DFT results

## a-InGaZnO4, Ga atom (with a share of the trapped electrons; neighbours O at 1.90, 1.93 and 1.94 Å; nearest metal Zn at 2.49 Å; 3.8 Å from the defect) at an O vacancy (charge 0; the missing O was bonded to 2 Ga and 1 Zn; nearest metals Ga at 2.3 Å, Zn at 2.7 Å, Ga at 3.1 Å, Ga at 3.2 Å and Zn at 3.5 Å)
LAK ΔSCF on r2SCAN geometries results
remark: not checked against measurements; a learned potential made the glass; includes a lasting rearrangement of the glass
Ga 2p XPS binding energy shift vs. the mean over Ga atoms in the defect-free film: -0.75 eV

## beta-Ga2O3, sulfur substitutional on oxygen next to the gallium self-interstitial, charge +1, on the Ga site with 6 O at 1.94 to 2.08 Å and the O site with 3 Ga at 1.84 to 1.94 Å, atom: Ga with 3 O at 1.95 to 2.01 Å, 1 Ga at 2.23 Å and 1 S at 2.31 Å, part of the defect
PBEsol ΔSCF on r2SCAN geometries results
remark: such values missed their lab check, which had only other elements
Ga 2p XPS chemical shift vs. the mean of all gallium sites in the defect-free crystal: -0.45 eV